DFT results

compound & system & theory & remark & result \\
\hline
amorphous ternary oxide containing indium and gallium in a mole ratio of 1 to 2 & Ga atom (bonded to 4 O; 3.09 Å from the defect) at an O vacancy holding one H (charge -1; as H on metal; the missing O was bonded to 3 Ga; nearest metals Ga at 1.6 Å, In at 2.2 Å, Ga at 2.3 Å, Ga at 2.9 Å and Ga at 3.4 Å) & LAK on r2SCAN geometries & such values missed their lab check; a learned potential made the glass; metals trap two of the electrons, and in HSE06 such forms are almost never as stable as charge +1 & quadrupole coupling C_Q of ⁷¹Ga 21.8 MHz \\
amorphous Ga-Zn oxide (Ga:Zn = 5:1) & Ga atom (neighbours O at 1.80, 1.81 and 1.87 Å; H at 1.67 Å; nearest metal Ga at 2.76 Å; 1.67 Å from the defect) at an O vacancy holding one H (charge +1; as H on metal; the missing O was bonded to 3 Ga; nearest metals Ga at 1.7 Å, Ga at 1.8 Å, Ga at 2.6 Å, Ga at 3.3 Å and Ga at 3.4 Å) & HSE06 on r2SCAN geometries & such values missed their lab check; a learned potential made the glass; includes a lasting rearrangement of the glass & quadrupole coupling C_Q of ⁷¹Ga -20.1 MHz; field-gradient asymmetry η 0.46 \\
glassy Ga$_{2}$O$_{3}$ & Ga atom (bonded to 5 O at 1.89 to 2.06 Å), defect-free, melt-quenched sample 7 & LAK on r2SCAN geometries & such values missed their lab check; a learned potential made the glass & quadrupole coupling C_Q of ⁷¹Ga 16.3 MHz \\
amorphous In-Ga-Zn oxide (In:Ga:Zn = 3:2:1) & Ga atom (bonded to 4 O; 3.98 Å from the defect) at an O vacancy holding one H (charge +1; as H on metal; the missing O was bonded to 1 In, 1 Ga and 1 Zn; nearest metals Ga at 1.8 Å, In at 2.1 Å, Zn at 2.3 Å, Ga at 3.1 Å and In at 3.7 Å) & DFT-r2SCAN & such values missed their lab check; a learned potential made the glass & quadrupole coupling C_Q of ⁷¹Ga -17.9 MHz; field-gradient asymmetry η 0.75 \\
amorphous In-Ga oxide (In:Ga = 1:1) & Ga atom (bonded to 4 O; 2.77 Å from the defect) at an O vacancy holding one H (charge +1; as H on metal; the missing O was bonded to 1 In and 2 Ga; nearest metals Ga at 1.9 Å, In at 2.2 Å, Ga at 2.4 Å, Ga at 2.9 Å and Ga at 3.5 Å) & DFT-r2SCAN & such values missed their lab check; a learned potential made the glass & quadrupole coupling C_Q of ⁷¹Ga -6.7 MHz; field-gradient asymmetry η 0.88 \\
amorphous In-Ga oxide (In:Ga = 1:5) & Ga atom (bonded to 4 O; 3.03 Å from the defect) at an O vacancy holding two H (charge +2; as one H on metal and a hydroxyl; the missing O was bonded to 1 In and 2 Ga; nearest metals Ga at 1.8 Å, Ga at 1.9 Å, In at 2.3 Å, Ga at 3.1 Å and Ga at 3.3 Å) & DFT-r2SCAN & such values missed their lab check; a learned potential made the glass; the sign means little, as η is near 1 & quadrupole coupling C_Q of ⁷¹Ga -18.3 MHz; field-gradient asymmetry η 0.95 \\
amorphous In-Ga-Zn-O (In:Ga:Zn = 1:4:1) & Ga atom (bonded to 4 O; 2.99 Å from the defect) at an O vacancy holding one H (charge +1; as H on metal; the missing O was bonded to 2 Ga and 1 Zn; nearest metals Zn at 1.6 Å, Ga at 1.7 Å, Ga at 3.1 Å, Ga at 3.1 Å and Ga at 3.3 Å) & DFT-r2SCAN & such values missed their lab check; a learned potential made the glass & quadrupole coupling C_Q of ⁷¹Ga 11.2 MHz; field-gradient asymmetry η 0.44 \\
amorphous ternary oxide containing gallium and zinc in a mole ratio of 2 to 1 & Ga atom (bonded to 4 O; 3.18 Å from the defect) at an O vacancy holding two H (charge +2; as one H on metal and a hydroxyl; the missing O was bonded to 2 Ga and 1 Zn; nearest metals Ga at 1.8 Å, Ga at 1.9 Å, Zn at 3.2 Å, Ga at 3.4 Å and Ga at 3.5 Å) & HSE06 on r2SCAN geometries & such values missed their lab check; a learned potential made the glass & quadrupole coupling C_Q of ⁷¹Ga 24.1 MHz \\
amorphous In-Ga-Zn-O (In:Ga:Zn = 2:3:1) & Ga atom (bonded to 4 O; 3.41 Å from the defect) at an O vacancy holding one H (charge +1; as H on metal; the missing O was bonded to 1 In and 2 Ga; nearest metals Ga at 1.8 Å, In at 2.2 Å, Ga at 2.5 Å, Ga at 3.4 Å and Ga at 3.8 Å) & HSE06 on r2SCAN geometries & such values missed their lab check; a learned potential made the glass & quadrupole coupling C_Q of ⁷¹Ga 7.9 MHz \\
amorphous ternary oxide containing indium and gallium in a mole ratio of 3 to 1 & Ga atom (bonded to 4 O; 3.02 Å from the defect) at an O vacancy holding two H (charge 0; as two H on metals; the missing O was bonded to 2 In and 2 Ga; nearest metals Ga at 1.8 Å, In at 2.3 Å, Ga at 2.5 Å, In at 2.6 Å and Ga at 3.5 Å) & LAK on r2SCAN geometries & such values missed their lab check; a learned potential made the glass & quadrupole coupling C_Q of ⁷¹Ga -12.9 MHz \\
amorphous ternary oxide containing gallium and zinc in a mole ratio of 1 to 1 & Ga atom (bonded to 4 O; 3.73 Å from the defect) at an O vacancy (charge +2; the missing O was bonded to 2 Ga and 1 Zn; nearest metals Zn at 2.1 Å, Ga at 2.1 Å, Ga at 2.5 Å, Ga at 3.1 Å and Ga at 3.7 Å) & DFT-r2SCAN & such values missed their lab check; a learned potential made the glass; includes a lasting rearrangement of the glass & quadrupole coupling C_Q of ⁷¹Ga -14.0 MHz; field-gradient asymmetry η 0.80 \\
amorphous ternary oxide containing gallium and zinc in a mole ratio of 1 to 2 & Ga atom (bonded to 4 O at 1.82 to 1.86 Å) (the higher in coupling of 2 such), defect-free, melt-quenched sample 7 & LAK on r2SCAN geometries & such values missed their lab check; a learned potential made the glass & quadrupole coupling C_Q of ⁷¹Ga 10.9 MHz \\
amorphous ternary oxide containing indium and gallium in a mole ratio of 2 to 1 & Ga atom (bonded to 4 O at 1.81 to 1.87 Å), defect-free, melt-quenched sample 5 & r2SCAN with semicore states & such values missed their lab check; a learned potential made the glass & quadrupole coupling C_Q of ⁷¹Ga -24.5 MHz \\
a-InGaZnO$_{4}$ obtained at a quenching rate of 3 K ps⁻¹ & Ga atom (bonded to 4 O; 2.89 Å from the defect) at an O vacancy with one H 2.3 Å away (charge -1; as H on metal; the missing O was bonded to 2 In and 1 Ga; the metals nearest to the vacant site are Ga at 1.4 Å, In at 1.8 Å, In at 2.2 Å, Ga at 3.3 Å and Zn at 3.5 Å) & DFT-r2SCAN & such values missed their lab check; a learned potential made the glass; metals trap two of the electrons, and in HSE06 such forms are almost never as stable as charge +1 & quadrupole coupling C_Q of ⁷¹Ga 12.1 MHz; field-gradient asymmetry η 0.63 \\
amorphous In-Ga-Zn-O (In:Ga:Zn = 1:3:2) & Ga atom (bonded to 4 O; 3.94 Å from the defect) at an O vacancy holding one H (charge +1; as H on metal; the missing O was bonded to 2 In and 1 Ga; nearest metals In at 1.9 Å, In at 2.1 Å, Ga at 2.8 Å, Zn at 3.3 Å and Ga at 3.4 Å) & DFT-r2SCAN & such values missed their lab check; a learned potential made the glass & quadrupole coupling C_Q of ⁷¹Ga 16.7 MHz; field-gradient asymmetry η 0.81 \\
amorphous In-Ga-Zn-O (In:Ga:Zn = 1:2:1) & Ga atom (bonded to 5 O; 3.54 Å from the defect) at interstitial H (charge -1; as a hydroxyl; nearest metals Zn at 2.3 Å, Zn at 2.4 Å, Ga at 2.6 Å, Zn at 2.8 Å and Ga at 3.1 Å) & HSE06 on r2SCAN geometries & such values missed their lab check; a learned potential made the glass; metals trap two of the electrons, and in HSE06 such forms are almost never as stable as charge +1 & quadrupole coupling C_Q of ⁷¹Ga 20.2 MHz \\